Calculated properties

Within SCAN, MgRuGa (Cmcm) is found to have a calculated Eg of 0.00 eV.